Q: What does DFT (LDA) give for pyrophanite (manganese titanate) (remark: the highest polar mode's)?
A: The Γ-point TO mode frequency is 627 cm^-1.